{"formula": "rhombohedral cadmium indium chloride CdInCl3", "sg": "R3m", "xc": "r²SCAN+rVV10", "density [g/cm³]": 3.99, "energy above competing phases [meV/atom]": 51, "cohesive energy [eV/atom]": 2.80}
{"formula": "monoclinic InSeF", "sg": "C2/m", "xc": "HSE", "calculated band gap [eV]": 1.9}
{"formula": "rhombohedral FrGeCl3", "sg": "R3m", "xc": "perturbation theory for the dielectric response (r²SCAN)", "electronic permittivity behind the polarons": 3.84}
{"formula": "trigonal GaSiS", "sg": "P-3m1", "xc": "r²SCAN+rVV10", "density [g/cm³]": 3.38, "cohesive energy [eV/atom]": 4.13}